(110) Co$_2$SiO$_4$ surface (No. 122) | r2SCAN | IP 6.0 eV
LiCo$_2$Ge (No. 225), double counting: fixed, bands: pbesol, kelvin: 600 | PBEsol+DMFT at 600 K with a fixed double counting | magnetic-ion character at the poorer band edge in DMFT, set to 0 if gapless or if a wide band determines the gap 0.00 %
MgRu (P63/mmc) | r2SCAN (remark: the magnetic order is undecided) | max. atomic moment 0.32 Bohr magnetons | magnetic polarization J 0.00 T | magnitude of the spin polarization at the Fermi level 0.00 % | magnetic energy difference ΔE = E$_{other}$ − E$_{FM}$ (lowest-energy other order) -4 meV per magnetic atom
Mg$_2$NbN$_3$ (No. 67) | r2SCAN | volume per atom 13 Å³/atom